a stepped Ir(211) slab with one Rh-for-Ir substitution in its topmost atomic plane was studied in rev-vdW-DF2, where its height of Rh above the clean surface's top atoms equals 0.03 Å, its displacement of Rh from the lattice site equals 0.03 Å, its distance from Rh to the nearest Ir equals 2.64 Å, its Bader charge of Rh equals 0.05 e and its largest displacement of a host atom equals 0.03 Å.

substitutional Rh at the Ir site 0.3 Å below the Al/Ir-terminated IrAl(110) surface was studied in rev-vdW-DF2, where its height of Rh above the clean surface's top atoms equals -0.25 Å, its displacement of Rh from the lattice site equals 0.00 Å, its distance from Rh to the nearest Al equals 2.49 Å, its distance from Rh to the nearest Ir equals 2.97 Å, its Bader charge of Rh equals -1.57 e and its largest displacement of a host atom equals 0.02 Å.